DFT results

Formula; Case; Theory; Remark; Result
adsorbed H₂ on Ir(111) with preadsorbed CO at 5.8 per nm²; simulation cell of 1.03 nm² in the surface plane; r²SCAN+rVV10//rev-vdW-DF2; the same calculation in rev-vdW-DF2 missed its lab check on clean surfaces; "energy of adsorption (negative = exothermic) -0.09 eV; ΔΔE_ads vs. clean surface (positive = weaker binding) -0.04 eV"
α-quartz SiO2(10-10) with 7.6 vicinal silanols per nm²; etch step (*O)3Si(OH) + HCl(g) → (*O)3SiCl + H2O(g) (HCl replacing OH), periodic slab with a lateral area of 1.31 nm²; HSE06-D3(BJ)//r²SCAN+rVV10 with a CCSD(T) cluster correction; not checked against measurements; "E_ads of the reactant (negative if bound) -0.41 eV; ΔE (separated reactants → separated products) 0.62 eV; reaction energy ΔE_r (free reactants to adsorbed products, desorption excluded) 0.00 eV; desorption energy of the gas-phase product 0.62 eV"